Calculated properties

tetragonal LaYAgAl(110) surface (space group P4mm), 5.0 Å thick film / GGA-PBEsol / γ_surf 1.04 J m⁻²
La5YIn6 (space group Immm), (010) surface, 7.7 Å film / PET-OMat-S (machine-learned potential) / γ_surf 0.85 J m⁻²
hexagonal MgPbSSe(11-20) surface (space group P-6m2), 8.0 Å thick film / SCAN (remark: doubtful: it includes the strain energy of another functional's geometry) / γ_surf 0.27 J m⁻²
monoclinic Cd3Hg2S3Se2(100) surface (space group C2), 14.1 Å thick film / LDA (remark: doubtful: it includes the strain energy of another functional's geometry) / γ_surf 0.72 J m⁻²
tetragonal V4MnAl(110) surface (space group P4/mmm), 8.4 Å thick film / HSE (remark: doubtful: it includes the strain energy of another functional's geometry) / γ_surf 2.50 J m⁻²
tetragonal MoPtNi2(100) surface (space group I-4m2), 3.6 Å thick film / EAM (force field) / γ_surf 2.22 J m⁻²
Ru2Ni3Al5 (space group Cmmm), (100) surface, 4.1 Å film / GGA-PBEsol / γ_surf 2.25 J m⁻²
rhombohedral Mg3VRh4(10-10) surface (space group R-3m), 5.0 Å thick film / rev-vdW-DF2 (remark: doubtful: it includes the strain energy of another functional's geometry) / γ_surf 1.99 J m⁻²
tetragonal cadmium oxide(101) surface (space group I4/m), 10.4 Å thick film / MACE-MPA-0 (machine-learned potential) / γ_surf 0.43 J m⁻²; vs lab value: CdO (Fm-3m): mean surface energy = 0.5 J/m² (rough surface enthalpy from heat of dissolution of powder, heat of solution calorimetry)
triclinic RbCdGeAs2(010) surface (space group P-1), 15.6 Å thick film / HISS (remark: doubtful: it includes the strain energy of another functional's geometry) / γ_surf 0.27 J m⁻²
monoclinic ordered Sn0.4Ge0.6Te(010) surface (space group Cm), 8.5 Å thick film / PET-MAD-S 1.6 (machine-learned potential) / γ_surf 0.24 J m⁻²
hexagonal Au2Sb(11-20) surface (space group P6_3/mmc), 8.3 Å thick film / GGA-PBEsol / γ_surf 0.89 J m⁻²